We ran HSE06 on Cd4LaY (No. 216) and found that its heat of formation is -0.36 eV per atom.